Calculated properties

Formula	Space group	Case	Theory	Result
trigonal molybdenum gallium carbide (Mo2Ga2C)	#164	-	r2SCAN meta-GGA	ΔEf 0.01 eV atom⁻¹
monoclinic lithium copper arsenide (LiCu2As2)	#12	(001) surface	r2SCAN meta-GGA	E_surf 0.60 J/m^2